{"compound": "monoclinic HfO₂", "space_group": "P2₁/c, No. 14", "system": "substitutional Pb impurity at the Hf site, overall spin moment 1 μB when the defect charge is +1, 0 μB when it is 0", "method": "HISS", "remark": "such values missed their lab check", "vertical PL energy, conduction band electron captured by the defect at q = +1 [eV]": 4.45}